Calculated properties

BaMg$_{2}$AuAg (I4mm, tetragonal) by r2SCAN+SOC → density of states N(E) averaged over approximately E$_{F}$ ± 0.2 eV 0.479 states/eV per atom
LaZn$_{3}$N$_{3}$ (P6$_{3}$/mmc, hexagonal), Al on the Zn site (4-fold site), sublattice concentration 1/18 by DD-r2SCANH → calculated maximum bandgap in the neighbourhood of the Fermi energy 0.844 eV, largest local magnetic moment (spin contribution) 0.102 μ_B
Nb$_{4}$C$_{2}$SiGe (P$\bar{6}$m2, hexagonal), N on the C site, sublattice concentration 1/8 by OFR2 → density of states N(E) averaged over approximately E$_{F}$ ± 0.4 eV 0.393 states/eV per atom
Ru$_{3}$PtGa$_{4}$ (R$\bar{3}$m, rhombohedral), Ge on the Ga site (14-fold site), sublattice concentration 1/16 by DFT (r2SCAN) → unit-cell edge length a 4.256 Å, lattice constant c 20.95 Å, doped-site bond distance d$_{avg}$, averaged over the 14 nearest neighbours 2.774 Å, change in cell volume per atom 0.084 %
HfSSe (C2/c, monoclinic), free-standing 2D crystal, 2L by HSE12s → calculated electronic band gap 1.56 eV
TiNbSi$_{4}$ (F222, orthorhombic), (110) slab, d$_{slab}$ = 6.2 Å by DFT-PBEsol → surface energy per unit area 2.68 J/m^2
MgTi3O6 (R-3) by DFT-PBEsol → V/N 10.6 Å³/atom
ZrGaSe (P4/nmm, tetragonal), neutral antisite Se on the Ga sublattice, 24-atom cell, chemical potentials of the pure elements by DFT (r2SCAN) → formation energy E$_{f}$ -1.45 eV
AuSnSb (F$\bar{4}$3m, cubic) by DFT-PBEsol (remark: doubtful) → density of states N(E) averaged over approximately E$_{F}$ ± 0.4 eV 0.474 states/eV per atom
Ba$_{2}$F$_{5}$ (Ibam, orthorhombic), Cl on the F site (site 2 of 3), with 5% chlorine by optB88-vdW → density of states N(E) averaged over approximately E$_{F}$ ± 0.4 eV 0.682 states/eV per atom
Sc$_{3}$Zn$_{8}$Al (R3m, rhombohedral), Sn on the Al site, sublattice concentration 1/4 by SG4 (remark: doubtful: it includes the strain energy of another functional's geometry) → energy of substitution 0.00 eV
Cs$_{2}$CuAgO$_{2}$ (Fmmm, orthorhombic) by hybrid DFT (HSE06) → average nearest-neighbor distance around Cu (CN = 2) 1.814 Å
ordered SnS$_{1.75}$Te$_{0.25}$ (Pm, monoclinic) by OFR2 → density of states N(E) averaged over approximately E$_{F}$ ± 0.4 eV 0.098 states/eV per atom
Y$_{6}$In$_{2}$CO (Fm$\bar{3}$m, cubic) by DFT-PBEsol → density of states N(E) averaged over approximately E$_{F}$ ± 0.4 eV 0.390 states/eV per atom
Zr$_{4}$PtGa (I422, tetragonal), (100) slab, d$_{slab}$ = 13.3 Å by hybrid DFT (HSE06) → calculated electronic band gap 0.00 eV
Ca$_{4}$NiO$_{6}$ (R$\bar{3}$c, rhombohedral), Sc on the Ca site (8-fold site), with 12.5% scandium by HISS → calculated highest occupied to lowest unoccupied eigenvalue gap 2.743 eV, net spin magnetic moment per cell 1 μ_B, largest local magnetic moment (spin contribution) 0.907 μ_B
MgV4O10 (P-1), W substituting for V (4-fold site), 1 in 8 by hybrid DFT (HSE06) (remark: doubtful: the result may owe much to the strain of another method's geometry) → calculated maximum bandgap in the neighbourhood of the Fermi energy 1.031 eV, calculated highest occupied to lowest unoccupied eigenvalue gap 1.031 eV
MgZrIrCo (F-43m) by DFT (LDA) → density of states N(E) averaged over approximately E$_{F}$ ± 0.4 eV 0.465 states/eV per atom
ZrRhGe (Pnma, orthorhombic) by PET-MAD-S 1.6 (machine-learned potential) → V/N 16.7 Å³/atom
3C-GaP by hybrid DFT (HSE06) → unit-cell edge length a 5.465 Å [measured: a = 5.44 Å (zincblende, 298 K)]
RuCuZn$_{2}$, slab model of the (110) surface, approximately 8 Å thick by DFT-PBEsol → unit-cell edge length a 4.160 Å, lattice parameter b 5.883 Å, average nearest-neighbor distance ⟨d$_{NN}$⟩ 2.526 Å, thickness excluding van der Waals radii 6.634 Å
SrCa2O3 (P-3m1) by DFT-PBEsol → single-crystal elastic constant C13 61.91 GPa, single-crystal elastic constant C33 200.1 GPa, single-crystal elastic constant C44 74.91 GPa, ν$_{H}$ 0.229, polycrystalline longitudinal sound velocity 7.031 km s⁻¹, speed of sound (shear waves, polycrystal) 4.171 km s⁻¹
TiCr6P4 (P-6m2) by PET-OMat-S (machine-learned potential) → single-crystal elastic constant C44 134.3 GPa, ν$_{H}$ 0.293
LaAu$_{3}$Ge (Cm, monoclinic) by DFT-PBEsol → formation energy per atom -0.58 eV/atom